First-principles data

- Mo2S3Se in P3m1, neutral S vacancy (site 2 of 3), 24-atom cell: PBE+D3(BJ) theoretical occupied-unoccupied gap 0.172 eV
- cristobalite-like BPO<sub>4</sub>, neutral native phosphorus interstitial (P<sub>i</sub>), supercell size: 30 atoms: r2SCAN greatest distance moved by any host atom 0.827 Å
- Tl<sub>2</sub>SiF<sub>6</sub> in #225, neutral fluorine vacancy defect (VF), supercell size: 36 atoms: LDA+U M<sub>tot</sub> per cell 0.928 μ_B, largest on-site spin moment 0.290 μ_B
- PtFeCo<sub>3</sub>Ni<sub>3</sub> in #99, copper-for-cobalt substitution (CuCo) (next to 4 Co, 4 Fe and 4 Ni), 16.7% Cu-doped, under -1.5% (001) epitaxial strain: PBE density of states N(E) averaged over approximately E<sub>F</sub> ± 0.4 eV 1.087 states/eV per atom, spin polarization ratio near the Fermi energy -53.09 %, M<sub>tot</sub> per cell 18.12 μ_B, largest on-site spin moment 2.745 μ_B
- La<sub>2</sub>CoNi<sub>7</sub>Zn<sub>2</sub> in #187: SCAN (remark: doubtful: it includes the strain energy of another functional's geometry) E<sub>f</sub> -0.2 eV/atom
- MgZn<sub>2</sub>O<sub>3</sub>(1 0 0) slab in #12, thickness t = 8.9 Å: LDA surface energy per unit area 2.0 J/m^2
- Ni<sub>3</sub>In<sub>2</sub>Bi<sub>2</sub> in #12: PET-OMat-S (machine-learned potential) atomic volume 20 Å3/atom
- Hf<sub>2</sub>ZrTiN<sub>4</sub> in #65: PBEsol density of states N(E) averaged over approximately E<sub>F</sub> ± 0.4 eV 0.354 states/eV per atom
- Sr<sub>2</sub>TiO<sub>4</sub> in #69, biaxially strained by -2% in the ordered crystal's own (110) plane: PBE lattice parameter along the a axis 5.439 Å, b lattice parameter 5.625 Å, c-axis lattice parameter 12.43 Å
- Y<sub>3</sub>Pt<sub>4</sub> in #148: PBEsol density of states N(E) averaged over approximately E<sub>F</sub> ± 0.4 eV 0.420 states/eV per atom
- WMoS<sub>4</sub> in #51, atomically thin sheet, 3L: LDA valence band maximum below the vacuum level 5.5 eV
- SrF<sub>2</sub>, film, in (111) orientation,, ~10 Å thick, outermost F replaced by Cl: revPBE+D3(BJ) valence band maximum below the vacuum level 8.9 eV
- InGaSSe in R3m, sheet, 2 layers: HSE06@PBE (remark: doubtful) electron affinity 3.8 eV
- Rb<sub>2</sub>PdC<sub>2</sub>(11-20) slab in #164, thickness t = 10.9 Å: PBE valence band maximum below the vacuum level 2.3 eV
- MgZn<sub>3</sub>O<sub>4</sub> in #156, nitrogen-for-oxygen substitution (NO) (site 1 of 4), 1 in every 16 substituted: SevenNet-l3i5 (machine-learned potential) substitution energy E<sub>sub</sub> 4.6 eV
- Hg<sub>3</sub>SeTe<sub>2</sub> in #119, arsenic-for-selenium substitution (AsSe), 1 in every 5 substituted: PBE0 (remark: doubtful) M<sub>tot</sub> per cell 2.998 μ_B
- rock-salt VC, tantalum-for-vanadium substitution (Ta<sub>V</sub>), 1 in every 16 substituted: PBEsol density of states N(E) averaged over approximately E<sub>F</sub> ± 0.4 eV 0.538 states/eV per atom
- Sc<sub>3</sub>AlN<sub>4</sub>(11-20) slab in #166, thickness t = 4.7 Å: r2SCAN surface energy per unit area 3.2 J/m^2
- Ti<sub>2</sub>NbVO<sub>8</sub> in #1: PBE density of states N(E) averaged over approximately E<sub>F</sub> ± 0.4 eV 0.382 states/eV per atom, spin polarization ratio near the Fermi energy 75.29 %, largest on-site spin moment 1.470 μ_B
- 6H-ZnS, neutral sulfur vacancy defect (VS) (site 3 of 3), supercell size: 36 atoms: PBE0@PBE theoretical maximum gap around the Fermi energy 3.513 eV, theoretical occupied-unoccupied gap 3.513 eV; vs experiment: undoped ZnS (6H, P63mc): band gap 3.84 eV
- TaNbC2 in P-3m1: LDA density of states N(E) averaged over approximately E<sub>F</sub> ± 0.2 eV 0.449 states/eV per atom, mean carrier speed at the Fermi energy 4.317 10⁵ m/s
- HgMnO<sub>3</sub> in #221, silver-for-mercury substitution (AgHg), 25% Ag substitution: HSE03 M<sub>tot</sub> per cell 13 μ_B, largest on-site spin moment 2.509 μ_B
- rutile WO<sub>2</sub> in #136: PBEsol (remark: doubtful: it includes the strain energy of another functional's geometry) E<sub>f</sub> -2.0 eV/atom; vs experiment: WO2 (P21/c): formation enthalpy -587 kJ/mol
- GaSBr in #59, neutral gallium vacancy defect (VGa), 24-atom cell, μ<sub>i</sub> = μ<sub>i</sub>(pure element): PBE+D3(BJ) (remark: doubtful) E<sub>f</sub> 3.7 eV
- Mg<sub>2</sub>Zn<sub>4</sub>S<sub>3</sub>Te<sub>3</sub> in #156, antimony-for-sulfur substitution (SbS) (site 2 of 3), 1 in every 9 substituted: PBE0 theoretical occupied-unoccupied gap 0.000 eV
- WSTe in #160: PBE+D3(BJ) atomic volume 21 Å3/atom
- Mo4S3Se5 in P3m1, P substituting for Se (site 5 of 5), 6.67% P: r2SCAN+D3(BJ) theoretical maximum gap around the Fermi energy 0.516 eV, theoretical occupied-unoccupied gap 0.000 eV
- Fe<sub>2</sub>O<sub>3</sub>(10-11) slab in #167, thickness t = 7.8 Å: SevenNet-l3i5 (machine-learned potential) surface energy per unit area 1.5 J/m^2; vs experiment: Fe2O3 (haematite, R-3c): mean surface energy 1.357 J/m² (surface free energy in vacuo)
- CaCl2 in Fm-3m, (110) surface, 4.7 Å film: HSEsol electron affinity 1.6 eV
- HfTiGe<sub>2</sub>Si<sub>2</sub>(1 1 0) slab in #22, thickness t = 8.7 Å: PBE ⟨d<sub>NN</sub>⟩ 2.555 Å, geometric slab thickness excluding atomic radii 8.039 Å, separation of the closest pair of atoms 2.423 Å
- Zn<sub>3</sub>SSe<sub>2</sub>(1 0 0) slab in #36, thickness t = 5.9 Å: PBE+D3(BJ) electron affinity 3.5 eV
- Sb4Se5S, sheet: PBE0@PBE electron affinity 4.5 eV